DFT results

Q: What does r²SCAN molecular dynamics give for a recoiling O atom in InGaZnO4 (layered, Ga/Zn-ordered structure, axes b < a < c, bonded to 3 In and 1 Zn, 182-atom cell at 0 K, kicked along [-0.74 1 -0.52], 51° from pointing at a bonded neighbour, on a line that passes 0.7 Å from the Ga atom 3.8 Å ahead, one trajectory after a recoil of 17.2 eV) (remark: may be off, as a trajectory didn't conserve energy well)?
A: The minimum In–In pair separation r_min attained in the simulation box is 3.08 angstrom, the minimum In–O pair separation r_min attained in the simulation box is 1.76 angstrom, the minimum In–Zn pair separation r_min attained in the simulation box is 2.98 angstrom, the minimum O–O pair separation r_min attained in the simulation box is 1.33 angstrom, the minimum O–Zn pair separation r_min attained in the simulation box is 1.62 angstrom and the minimum Zn–Zn pair separation r_min attained in the simulation box is 2.82 angstrom.